DFT results

We ran PBEsol on Al2Cr3MoC2 (#156) and found that its near-Fermi-level density of states (DOS, window half-width ≈ 0.2 eV) is 0.751 states/eV per atom. When Cu6PtCo (#187) is calculated with HISS, the near-Fermi-level density of states (DOS, window half-width ≈ 0.2 eV) is 0.201 states/eV per atom, the spin polarization near the Fermi level is -3.72 % and the largest local spin magnetic moment μ_spin is 2.006 μB. When Fe7Ge (#139) is calculated with TPSS, the near-Fermi-level density of states (DOS, window half-width ≈ 0.2 eV) is 0.808 states/eV per atom, the spin polarization near the Fermi level is -38.15 % and the largest local spin magnetic moment μ_spin is 2.452 μB. We ran WC on InFe2Ti (#123) (remark: doubtful) and found that its near-Fermi-level density of states (DOS, window half-width ≈ 0.2 eV) is 0.931 states/eV per atom, its average electron speed at the Fermi level is 1.791 10⁵ m/s, its spin polarization near the Fermi level is -67.63 % and its largest local spin magnetic moment μ_spin is 0.881 μB. We ran r2SCAN on Ni4PtRu2Mn (#123) and found that its near-Fermi-level density of states (DOS, window half-width ≈ 0.2 eV) is 0.919 states/eV per atom, its spin polarization near the Fermi level is -26.04 % and its largest local spin magnetic moment μ_spin is 3.672 μB. We ran r2SCAN on PbO2 (Fm-3m) and found that its near-Fermi-level density of states (DOS, window half-width ≈ 0.2 eV) is 0.254 states/eV per atom, its average electron speed at the Fermi level is 2.117 10⁵ m/s and its energy relative to the rutile phase is 117.1 meV per atom. When SnCuSb2 (#122) (+0.75% biaxial strain in the (001) plane) is calculated with HSE06, the near-Fermi-level density of states (DOS, window half-width ≈ 0.2 eV) is 0.460 states/eV per atom. When PtNb2W (#38) is calculated with BEEF-vdW, the near-Fermi-level density of states (DOS, window half-width ≈ 0.2 eV) is 1.054 states/eV per atom. When Ru5FeSi4 (#123) is calculated with mBEEF (remark: not the ground state; doubtful), the near-Fermi-level density of states (DOS, window half-width ≈ 0.2 eV) is 0.225 states/eV per atom. We ran BLYP on Ba2In2P2O (I4/mmm) and found that its near-Fermi-level density of states (DOS, window half-width ≈ 0.2 eV) is 0.515 states/eV per atom. When Ni4TiSi5 (#123) is calculated with PBEsol, the near-Fermi-level density of states (DOS, window half-width ≈ 0.2 eV) is 0.383 states/eV per atom. We ran PBEsol on Nb2AuC (P63/mmc) (+3% biaxial strain in the (11-20) plane) and found that its near-Fermi-level density of states (DOS, window half-width ≈ 0.2 eV) is 0.516 states/eV per atom, its energy difference ΔE with respect to the unstrained lattice is 26.77 meV per atom and its mean in-plane stress (negative in compression) is 9.736 GPa. When delafossite CoPdO2 is calculated with optB86b-vdW, the near-Fermi-level density of states (DOS, window half-width ≈ 0.2 eV) is 0.167 states/eV per atom and the average electron speed at the Fermi level is 5.132 10⁵ m/s. When Mo5NbTi (#42) (-0.5% uniaxial strain along [010]) is calculated with PBEsol, the near-Fermi-level density of states (DOS, window half-width ≈ 0.2 eV) is 0.823 states/eV per atom, the energy difference ΔE with respect to the unstrained lattice is 0.336 meV per atom and the uniaxial stress σ (positive in tension) is -1.261 GPa. We ran r2SCAN on Al2WTi2 (#12) (+1.2% biaxial strain in the (001) plane) and found that its near-Fermi-level density of states (DOS, window half-width ≈ 0.2 eV) is 0.690 states/eV per atom, its energy difference ΔE with respect to the unstrained lattice is 4.457 meV per atom and its mean in-plane stress (negative in compression) is 3.559 GPa. When Pd4Ag5 (Immm) (+3% biaxial strain in the (100) plane) is calculated with HSE06, the near-Fermi-level density of states (DOS, window half-width ≈ 0.2 eV) is 0.246 states/eV per atom and the mean in-plane stress (negative in compression) is 4.736 GPa. When Zn2Co2Ce3 (#12) (at 9 GPa) is calculated with SOGGA, the near-Fermi-level density of states (DOS, window half-width ≈ 0.2 eV) is 1.407 states/eV per atom. We ran r2SCAN on Ga2Ir4VMg (#123) and found that its near-Fermi-level density of states (DOS, window half-width ≈ 0.2 eV) is 0.358 states/eV per atom, its spin polarization near the Fermi level is 69.03 % and its largest local spin magnetic moment μ_spin is 1.113 μB. We ran LDA on Al2TaTi3C2 (#156) (+1.5% biaxial strain in the (10-10) plane) and found that its near-Fermi-level density of states (DOS, window half-width ≈ 0.2 eV) is 0.376 states/eV per atom. When delta′-NbN (P63/mmc) (+3.38% shear strain between [0001] and [1-100]) is calculated with PBEsol, the near-Fermi-level density of states (DOS, window half-width ≈ 0.2 eV) is 0.210 states/eV per atom, the average electron speed at the Fermi level is 4.686 10⁵ m/s, the energy difference ΔE with respect to the unstrained lattice is 7.876 meV per atom and the τ is 7.143 GPa. When Fe2NpSi2 (#139) is calculated with LDA (VWN), the near-Fermi-level density of states (DOS, window half-width ≈ 0.2 eV) is 2.333 states/eV per atom, the spin polarization near the Fermi level is 72.02 % and the largest local spin magnetic moment μ_spin is 3.013 μB. We ran PBEsol on NpAs2 (#129) and found that its near-Fermi-level density of states (DOS, window half-width ≈ 0.2 eV) is 2.205 states/eV per atom, its spin polarization near the Fermi level is 84.96 % and its largest local spin magnetic moment μ_spin is 2.850 μB. As measured, it has an ordered moment of 1.45 μB (single crystal, for Np, ferromagnetic phase below 18 K, moments along c, neutron diffraction). When CuFe3Si4 (#146) is calculated with PBEsol, the near-Fermi-level density of states (DOS, window half-width ≈ 0.2 eV) is 0.736 states/eV per atom, the spin polarization near the Fermi level is -55.35 % and the largest local spin magnetic moment μ_spin is 0.316 μB. We ran HSE06 on GeC (#115) (on the lattice of SiC) and found that its near-Fermi-level density of states (DOS, window half-width ≈ 0.2 eV) is 0.205 states/eV per atom. We ran HSE06 on Zr6CSb (#148) and found that its near-Fermi-level density of states (DOS, window half-width ≈ 0.2 eV) is 0.326 states/eV per atom. When Au5Y2P2 (#123) is calculated with LDA, the near-Fermi-level density of states (DOS, window half-width ≈ 0.2 eV) is 0.464 states/eV per atom. When Cu2AgSc2 (#139) is calculated with PBEsol, the near-Fermi-level density of states (DOS, window half-width ≈ 0.2 eV) is 0.594 states/eV per atom, the polycrystalline shear modulus in the Voigt-Reuss-Hill approximation is 38.54 GPa, the Hill-averaged Young's modulus is 102.8 GPa, the elastic stiffness constant C11 is 135.9 GPa, the elastic stiffness constant C12 is 85.05 GPa and the elastic stiffness constant C13 is 90.03 GPa. When Ag (Fm-3m) (-0.75% biaxial strain in the (110) plane) is calculated with HSE06, the near-Fermi-level density of states (DOS, window half-width ≈ 0.2 eV) is 0.237 states/eV per atom, the average electron speed at the Fermi level is 16.10 10⁵ m/s, the energy difference ΔE with respect to the unstrained lattice is 0.031 meV per atom and the mean in-plane stress (negative in compression) is -0.276 GPa. When ZrTa4Mo (Amm2) (-1.5% biaxial strain in the (010) plane) is calculated with WC, the near-Fermi-level density of states (DOS, window half-width ≈ 0.2 eV) is 1.346 states/eV per atom. When ε-Fe (+1.2% shear strain between [11-20] and [1-100]) is calculated with r²SCAN+rVV10, the near-Fermi-level density of states (DOS, window half-width ≈ 0.2 eV) is 1.152 states/eV per atom, the average electron speed at the Fermi level is 3.737 10⁵ m/s, the energy difference ΔE with respect to the unstrained lattice is 0.906 meV per atom and the τ is 2.440 GPa. We ran r2SCAN on In5RhHf (#123) (at 2 GPa) and found that its near-Fermi-level density of states (DOS, window half-width ≈ 0.2 eV) is 0.370 states/eV per atom. When SnNS3 (R-3) is calculated with r²SCAN-L, the near-Fermi-level density of states (DOS, window half-width ≈ 0.2 eV) is 0.265 states/eV per atom.